Simulation summary

Formula	Space group	Case	Theory	Remark	Result
ZnMo2O7	P21, #4	Mo_Zn	HSE	-	transition level above valence band (+4/+3) 1.59 eV; transition level below conduction band (+4/+3) 3.26 eV; transition level above valence band (+3/+2) 1.95 eV; transition level below conduction band (+3/+2) 2.90 eV; transition level above valence band (+2/+1) 2.62 eV; transition level below conduction band (+2/+1) 2.23 eV
aragonite-type PrBO3	-	Mg_Pr	HSE	4f levels left out	transition level above valence band (+1/-1) 0.99 eV; transition level below conduction band (+1/-1) 5.35 eV